Within ωB97X-D3(BJ), Ru(CO)3 + SiHCl3 → RuH(SiCl3)(CO)3 (gas phase, oxidative addition) is found to have a Hirshfeld atomic charge q(Ru) in the product of 0.18 e.